Compound & System & Theory & Remark & Result \\
\hline
CH$_{2}$CHCCH$_{2}$* + O* → CH$_{2}$CHCCH* + OH* step on the (211) surface of Rh & - & RPBE//rev-vdW-DF2 & - & activation barrier from reactants adsorbed at infinite separation 1.11 eV \\
the reaction CH2CH* + O* → C2H2* + OH* on Ru(10-15) & - & rev-vdW-DF2 & this method missed its lab check & activation barrier from reactants adsorbed at infinite separation 1.35 eV \\
the reaction Ti(N(CH3)2)2(NH2)* + H* → Ti(N(CH3)2)(NH2)* + HN(CH3)2* on N/Ti-terminated TiN(100) & - & rev-vdW-DF2 & this method missed its lab check; the saddle is only one stage's, and another may be higher; DFT didn't follow the whole path & activation barrier from reactants adsorbed at infinite separation 1.26 eV \\
elementary step *MoOF$_{4}$ + *Si(CH$_{3}$)$_{3}$ → *MoOF$_{3}$ + *SiF(CH$_{3}$)$_{3}$ on the Mo(110) surface & - & r2SCAN+rVV10//rev-vdW-DF2 & the same calculation in rev-vdW-DF2 missed its lab check; only an estimate, as no saddle converged & activation barrier from reactants adsorbed at infinite separation 0.66 eV \\
the reaction Co(acac)3* + H* → Co(acac)2* + Hacac* on Al/Co-terminated CoAl(110) & Hacac: acetylacetone (enol), acac: acetylacetonate & RPBE//rev-vdW-DF2 & a lower minimum lies just before the saddle; DFT didn't follow the whole path & activation barrier from reactants adsorbed at infinite separation 1.33 eV \\
reaction Al(N(CH3)2)* + H* → Al* + HN(CH3)2* on Al-terminated Al3Ti(110) & - & r2SCAN+rVV10//rev-vdW-DF2 & the same calculation in rev-vdW-DF2 missed its lab check; the saddle is only one stage's, and another may be higher; a lower minimum lies just before the saddle; DFT didn't follow the whole path & activation barrier from reactants adsorbed at infinite separation 1.29 eV \\
surface reaction RhCl3* + AlI2* ⟶ AlClI2* + RhCl2* on the Al/Rh-terminated RhAl(110) slab & - & RPBE//rev-vdW-DF2 & a pose with a barely broken bond is lower; close to its periodic image, so may depend on the cell's size & activation barrier from reactants adsorbed at infinite separation 0.33 eV \\
step Si$_{3}$H$_{8}$* + Br* → SiH$_{3}$SiH$_{2}$SiH$_{2}$* + HBr* on Mo$_{3}$Si(110) with Si termination & - & rev-vdW-DF2 & this method missed its lab check & activation barrier from reactants adsorbed at infinite separation 1.04 eV \\
Co(0001) surface reaction H* + Al(CH$_{3}$)* → CH$_{4}$* + Al* & - & r2SCAN+rVV10//rev-vdW-DF2 & the same calculation in rev-vdW-DF2 missed its lab check & activation barrier from reactants adsorbed at infinite separation 2.22 eV \\
CH$_{3}$C(CH)CH$_{2}$* + O* → CH$_{3}$C(CH)CH* + OH* step on the (110) surface of W & - & RPBE//rev-vdW-DF2 & - & activation barrier from reactants adsorbed at infinite separation 1.34 eV \\
reaction Cu(iPr-amd)* + H* → Cu* + HiPr-amd* on Al-terminated θ-CuAl2(001) & HiPr-amd: N,N'-diisopropylacetamidine, iPr-amd: N,N'-diisopropylacetamidinate & r2SCAN+rVV10//rev-vdW-DF2 & the same calculation in rev-vdW-DF2 missed its lab check; the saddle is only one stage's, and another may be higher; DFT didn't follow the whole path & activation barrier from reactants adsorbed at infinite separation 1.38 eV \\
reaction H2* + Cl* → HCl* + H* on Al/Ni-terminated NiAl(110) precovered with 8.5 Cl per nm² & in-plane cell area 0.94 nm² & optB88-vdW//rev-vdW-DF2 & the same calculation in rev-vdW-DF2 missed its lab check on clean surfaces' barriers; the barrier may be too high, as the path starts above the reactants' lowest state; the layer rearranges into a higher form than its reference, and a lower one may exist & activation barrier from reactants adsorbed at infinite separation 1.30 eV; reverse activation barrier from the separately adsorbed products 0.89 eV; ΔE$_{TS}$ relative to the clean surface (gas-phase reference for both) 1.18 eV \\
Si$_{2}$H$_{6}$* + I* → SiH$_{3}$SiH$_{2}$* + HI* step on the (111) surface of Cu & - & rev-vdW-DF2 & this method missed its lab check; an adsorbate has partly split; close to its periodic image, so may depend on the cell's size; only an estimate, as no saddle converged & activation barrier from reactants adsorbed at infinite separation 1.54 eV \\
step Nb(CH$_{3}$O)$_{5}$* + H* → Nb(CH$_{3}$O)$_{4}$* + CH$_{3}$OH* on NbSi$_{2}$(10-12) with Si termination & - & rev-vdW-DF2 & this method missed its lab check; the barrier may be far too high, as the path may not begin at the reactant's lowest pose & activation barrier from reactants adsorbed at infinite separation 1.40 eV \\
the reaction Ti(CH3)Cl3* + AlCl2* → Ti(CH3)Cl2* + AlCl3* on Al-terminated γ-TiAl(110) & - & optB88-vdW//rev-vdW-DF2 & the same calculation in rev-vdW-DF2 missed its lab check & activation barrier from reactants adsorbed at infinite separation 0.37 eV \\
the reaction CH2CCHC* + O* → CHCCHC* + OH* on Ir(111) & - & RPBE//rev-vdW-DF2 & a much lower path may exist & activation barrier from reactants adsorbed at infinite separation 1.51 eV \\
reaction HCl* + O* → OH* + Cl* on Si-terminated C49-TiSi2(021) (axes a < c < b) & - & r2SCAN+rVV10//rev-vdW-DF2 & the same calculation in rev-vdW-DF2 missed its lab check; the top lies below the separated reactants or products & activation barrier from reactants adsorbed at infinite separation -0.10 eV \\
NH* + O* → OH* + N* step on the Ni/Si-terminated (111) facet of NiSi & - & r2SCAN+rVV10//rev-vdW-DF2 & the same calculation in rev-vdW-DF2 missed its lab check; a much lower path may exist & activation barrier from reactants adsorbed at infinite separation 1.38 eV \\
Langmuir–Hinshelwood step MoF$_{5}$* + H* → MoF$_{4}$* + HF* on the Si-terminated (10-11) plane of hexagonal-phase MoSi$_{2}$ & - & RPBE//rev-vdW-DF2 & the surface itself rearranges & activation barrier from reactants adsorbed at infinite separation 1.56 eV \\
reaction Ni(CH2CHCH2)(Cp)* + H* → Ni(CH2CHCH2)* + CpH* on Ni-terminated δ-Ni2Si(100) (axes b < a < c) & - & rev-vdW-DF2 & this method missed its lab check & activation barrier from reactants adsorbed at infinite separation 0.62 eV \\
reaction dmap* + CH3OH* → Hdmap* + CH3O* on Ni(111) & Hdmap: 1-dimethylamino-2-propanol, dmap: 1-dimethylamino-2-propoxide & optB88-vdW//rev-vdW-DF2 & the same calculation in rev-vdW-DF2 missed its lab check & activation barrier from reactants adsorbed at infinite separation 0.43 eV \\
reaction of adsorbed AlCl with adsorbed H to form adsorbed Al and adsorbed HCl on Al-terminated RuAl(100) & - & RPBE//rev-vdW-DF2 & the path may rise further; only an estimate, as no saddle converged; the top lies below the separated reactants or products & activation barrier from reactants adsorbed at infinite separation 1.18 eV \\
protonation of adsorbed acac by CH$_{3}$OH* to form Hacac* and CH$_{3}$O* on Pt(111) & Hacac: acetylacetone (enol), acac: acetylacetonate & r2SCAN+rVV10//rev-vdW-DF2 & the same calculation in rev-vdW-DF2 missed its lab check & activation barrier from reactants adsorbed at infinite separation 0.24 eV \\
the reaction ScCl3* + AlH2* → AlH2Cl* + ScCl2* on Al/Sc-terminated Al3Sc(111) & - & optB88-vdW//rev-vdW-DF2 & the same calculation in rev-vdW-DF2 missed its lab check; the saddle is only one stage's, and another may be higher; DFT didn't follow the whole path; the top lies below the separated reactants or products & activation barrier from reactants adsorbed at infinite separation 0.70 eV \\